Calculated properties

r²SCAN predicts that WC-type SZr has a net magnetic moment μ of 0.00 μB/atom.